First-principles data

Task: estimate the HSE result for Ni2Cu4Al (space group R3m).
Answer: calculated E_gap 0.00 eV

Q: What does GGA-PBEsol give for CuZnAs (space group P6₃mc) (biaxially strained by -4.5% in the (112̄0) plane)?
A: The calculated E_gap is 0.00 eV.

Task: estimate the r²SCAN+D3(BJ) result for EuOBr (space group P4/nmm) (+0.8% uniaxial strain parallel to [001]).
Answer: calculated E_gap 0.00 eV

Q: What does r²SCAN give for Mg2TiVIr2Zn2 (space group P-4m2)?
A: The calculated E_gap is 0.00 eV.

Q: What does MS-B86bl give for NiSi₂ (space group C2/m)?
A: The calculated E_gap is 0.00 eV.

Q: What does DD-r²SCANH give for Mo4Te5S3 (space group Cm)?
A: The calculated E_gap is 0.98 eV.

Q: What does HSE give for Cu₂ZnIn₂S₅ (space group Cm)?
A: The calculated E_gap is 1.22 eV.

Task: estimate the HSE result for MgZnPb₄Sn₂Se₄S₄ (space group Pm) (P = 4 GPa).
Answer: calculated E_gap 0.29 eV

Task: estimate the GGA-PBEsol result for HfCrRuAl (space group F4̄3m) (biaxially strained by +2.4% in the (111) plane).
Answer: calculated E_gap 0.00 eV

Q: What does rMS-RPBEl give for EuSrTi₂O₆ (space group I4̄2m) (P = 4 GPa)?
A: The calculated E_gap is 0.00 eV.

Q: What does r²SCAN give for Bi₂S₃ (space group P31c)?
A: The calculated E_gap is 1.29 eV.
Experimentally, Bi2S3 (Pnma) has a band gap of 1.3 eV (298 K).

Q: What does optB86b-vdW give for PbZrO₃ (space group P4mm)?
A: The calculated E_gap is 2.24 eV.

Task: estimate the r²SCAN result for Ti₂ZnRh₅ (space group I4/mmm).
Answer: calculated E_gap 0.00 eV

Q: What does HSE06+D3(BJ) give for AuPS₂ (space group Pm)?
A: The calculated E_gap is 1.49 eV.

Q: What does r²SCAN give for Lu₂Nb₂O₇ (space group Fd3̄m)?
A: The calculated E_gap is 0.00 eV.

Q: What does PBEsol+DMFT give for Ti₄RuAu (space group P4/mmm)?
A: The calculated E_gap is 0.00 eV.